DFT results

* amorphous InGaZnO4, O atom (neighbours Ga at 2.02 Å (which has 5 O), In at 2.06 Å (5 O), In at 2.12 Å (5 O), Zn at 2.40 Å (5 O); 2.55 Å from the defect) at an O vacancy holding two H (charge 0; as two H on metals; the missing O was bonded to 1 In, 1 Ga and 1 Zn; nearest metals Ga at 1.8 Å, Zn at 2.2 Å, In at 2.3 Å, Zn at 2.8 Å and Ga at 3.6 Å): DFT (r2SCAN) (remark: not checked against measurements; a learned potential made the glass; includes a lasting rearrangement of the glass; with the core hole its sign may differ) initial-state O 1s core-level shift (CLS) from the mean O binding energy in the defect-free film -0.30 eV, defect-induced initial-state shift in the O 1s binding energy of the same atom -1.10 eV